Calculated properties

α-quartz GeO2, Ti_Ge, charge +1, spin 1/2, about C1 symmetry, nucleus: Ge with 4 O at 1.73 to 1.75 Å, 3.64 Å from the atom with the most spin
functional: HSE06
remark: a lower, rearranged state exists
e²qQ/h of ⁷³Ge: -17.4 MHz
η: 0.34
∫(ρ↑ − ρ↓) dV over the atom's Voronoi cell: -0.001 electrons
net p-electron spin within the atom's projector augmented-wave sphere: -0.001 electrons